According to r2SCAN meta-GGA, TaAl2 in Fddd has a ΔEf of -0.10 eV/atom.